Calculated properties

plasma-free ALD of Ru on Ru(10-11) with Ru(CH2=CHCH=CH2)(C6H5C2H5) dosed first and H2O second, doses: 10 Pa for 2 s then 100 Pa for 10 s, with 5 s purges, PhEt: ethylbenzene by a mean-field microkinetic model on r²SCAN+rVV10//rev-vdW-DF2 (worse than guessing on published processes) (remark: this model missed its lab check; the precursor already loosens a ligand as it lands; the model has no sink for the precursor's carbon, so any that stays limits growth; no sign that the precursor is stable) -> ALD window upper limit (scan range 50–400 °C) 400 °C